Computed values

Formula & Space group & Case & Functional & Remark & Result \\
\hline
tetragonal HfTi$_{4}$VN$_{6}$ & P4/mmm, #123 & - & r²SCAN & - & density of states within about 0.4 eV of the Fermi level 0.506 states/eV per atom \\
orthorhombic Ca$_{3}$Pd$_{6}$SnPb$_{2}$ & Immm, #71 & - & MACE-MPA-0 (machine-learned potential) & - & transverse speed of sound in a polycrystal 1.440 km/s; elastic Debye temperature 177.1 K \\
trigonal V$_{6}$CN$_{2}$ & P$\bar{3}$1m, #162 & - & GGA-PBEsol & - & density of states within about 0.2 eV of the Fermi level 0.530 states/eV per atom; shear modulus (Hill average) 141.4 GPa; Young's modulus (Hill average) 363.2 GPa; elastic constant C11 471.4 GPa; elastic constant C12 185.0 GPa; elastic constant C13 188.9 GPa \\
monoclinic CdAsO$_{2}$Cl & P2$_{1}$/m, #11 & - & PBEsol+D3(BJ) & doubtful: it includes the strain energy of another functional's geometry & formation energy -1.23 eV/atom \\
monoclinic In$_{2}$Al$_{2}$N$_{3}$P & Cm, #8 & under uniaxial strain of +1.5% in the [001] direction, other dimensions fixed & HSE & - & calculated smallest direct gap 0.481 eV; energy relative to the unstrained cell 2.366 meV/atom; uniaxial stress, positive in tension 3.400 GPa \\
hexagonal ordered Mo$_{0.5}$W$_{0.5}$Rh$_{3}$ & P$\bar{6}$m2, #187 & - & HSE & - & density of states within about 0.4 eV of the Fermi level 0.576 states/eV per atom; shear modulus (Hill average) 144.8 GPa; Young's modulus (Hill average) 377.7 GPa; highest zone-centre vibration of the computed cell 249.0 cm⁻¹; energy of mixing from WRh3 and MoRh3 in the P63/mmc structure -0.477 meV/atom; Poisson's ratio (Hill average) 0.304 \\
SnFBr & C2/m & at 2 GPa & rVV10 & - & volume 21.2 Å³/atom \\
Cd2Zn2SeS3 & C2 & - & WC & doubtful: it includes the strain energy of another functional's geometry & formation energy -0.69 eV/atom \\
orthorhombic MgZn$_{2}$Se$_{3}$ & Pmn2$_{1}$, #31 & - & GGA-PBEsol & - & electron effective mass 0.12 m_e \\
trigonal SrSnV$_{2}$O$_{8}$ & P$\bar{3}$m1, #164 & biaxial ε$_{∥}$ = -3%, (11$\bar{2}$0) plane & r2SCAN+D3(BJ)-ATM & - & mean electronic relative permittivity 3.490; long-wavelength refractive index (mean over directions) 1.868 \\
trigonal SrPbCu$_{2}$Sb$_{2}$ & P$\bar{3}$m1, #164 & - & PET-OMat-S (machine-learned potential) & - & bulk modulus 49 GPa \\
trigonal ordered Hf$_{0.5}$Zr$_{0.5}$S$_{1.5}$Te$_{0.5}$ & P3m1, #156 & - & M06-SX & - & calculated band gap 0.00 eV \\
tetragonal ScPt$_{2}$Zn & I4/mmm, #139 & - & GGA-PBEsol & - & lowest optical phonon at the zone centre (negative if imaginary) 102.8 cm⁻¹ \\
CaLaPdAu & Amm2 & - & TPSS & doubtful: it includes the strain energy of another functional's geometry & formation energy -0.73 eV/atom \\
Al5InAs6 & P-31m & -3% uniaxial strain along [1-100], other dimensions held & PET-OMat-S (machine-learned potential) & without LO-TO splitting & highest zone-center phonon 291 cm-1 \\
hexagonal W$_{2}$GaC & P6$_{3}$/mmc, #194 & 3 GPa & r²SCAN & - & volume 13.1 Å³/atom \\
orthorhombic Sc$_{2}$O$_{2}$S & Immm, #71 & - & MACE-MPA-0 (machine-learned potential) & - & shear modulus (Hill average) 46.55 GPa; Young's modulus (Hill average) 120.2 GPa; highest zone-centre vibration of the computed cell 547.1 cm⁻¹; Poisson's ratio (Hill average) 0.292; longitudinal speed of sound in a polycrystal 7.031 km/s; transverse speed of sound in a polycrystal 3.813 km/s \\
orthorhombic VRh & Cmmm, #65 & biaxial ε$_{∥}$ = +3%, (100) plane & HSE & - & density of states within about 0.2 eV of the Fermi level 0.258 states/eV per atom; mean Fermi velocity 3.634 10⁵ m/s; energy relative to the unstrained cell 33.95 meV/atom; mean in-plane stress, positive in tension 13.08 GPa \\
hexagonal NbTiCN & P$\bar{6}$m2, #187 & - & optB88-vdW & - & density of states within about 0.2 eV of the Fermi level 0.470 states/eV per atom \\
orthorhombic NbMo$_{2}$Si$_{6}$ & C222, #21 & - & GGA-PBEsol & - & resistivity at 300 K 39.3 μΩ cm \\
SrMgAg2Si2 & P-3m1 & - & r²SCAN & without LO-TO splitting & highest zone-center phonon 262 cm-1 \\
Cu3In3NbTa & P4mm & - & GGA-PBEsol & - & volume 16.8 Å³/atom \\
half-Heusler DyPtSb & - & - & PBEsol+U+SOC & - & largest spin moment on one atom 4.891 μB; largest orbital moment on one atom, in size 2.252 μB \\
orthorhombic Sr$_{2}$IrRuFe$_{2}$Si$_{4}$ & C222, #21 & - & PET-OMat-S (machine-learned potential) & - & formation energy -0.56 eV/atom \\